DFT results

B<sub>4</sub>NPAs<sub>2</sub> in P-4m2, #115 by DFT-r2SCAN -> effective mass of electrons 0.32 m₀
PtAg<sub>2</sub>In in I-4m2, #119 by DFT-PBEsol (remark: doubtful: it relaxed to a cell whose proportions differ from the given one's by over 8%) -> ΔE<sub>f</sub> -0.19 eV/atom
ordered Ba<sub>2</sub>Sb<sub>0.5</sub>P<sub>0.5</sub> in Cmcm, #63 by r2SCAN+SOC -> ΔE<sub>f</sub> -1.00 eV/atom
cadmium aluminate in P-42m, #111 by SevenNet-l3i5 (machine-learned potential) -> ΔE<sub>f</sub> -2.36 eV/atom [observed: CdAl2O4 (cubic): formation enthalpy -1916.9 kJ/mol (298 K)]
Ti<sub>2</sub>Fe<sub>3</sub>P<sub>2</sub> in R3m, #160 by WC -> calculated min. direct gap 1.016 eV
Rh<sub>3</sub>PtAl<sub>4</sub> in Pmmm, #47 by N12 -> near-Fermi-level density of states (DOS, window half-width ≈ 0.2 eV) 0.269 states/eV per atom
MnRh<sub>2</sub>Ga in Fm-3m, #225, under uniaxial strain of +1.5% in the [001] direction, other dimensions fixed by BEEF-vdW -> near-Fermi-level density of states (DOS, window half-width ≈ 0.2 eV) 0.706 states/eV per atom, mean magnitude of the group velocity on the Fermi surface 2.392 10⁵ m/s, spin polarization P close to the Fermi level 71.77 %, largest local spin magnetic moment μ<sub>spin</sub> 3.594 Bohr magnetons, strain energy 2.246 meV atom⁻¹, applied uniaxial stress (σ > 0 for tension) 3.454 GPa
ordered CaCd<sub>0.5</sub>Zn<sub>0.5</sub>TeSe in Pmm2, #25 by PBEsol+D3(BJ)+SOC -> calculated energy gap 0.93 eV
RbNbO3 in R3m, on the lattice of KNbO3 by DFT-PBEsol (remark: without LO-TO splitting) -> ω<sub>max</sub>(Γ) 553 cm^-1
ordered Mo<sub>0.5</sub>W<sub>0.5</sub>NbS<sub>2</sub>Se<sub>2</sub> in Pmm2, #25 by DFT-r2SCAN (remark: doubtful: it includes the strain energy of another functional's geometry) -> ΔE<sub>f</sub> -0.95 eV/atom
NaCrTiS<sub>4</sub> in Cm, #8, at 2.5 GPa by DFT-HSE06 -> calculated energy gap 1.05 eV
ordered In<sub>0.75</sub>Al<sub>0.25</sub>Sb<sub>0.25</sub>As<sub>0.75</sub> in Pmm2, #25 by HSE12+SOC -> volume per atom 28.4 Å³ per atom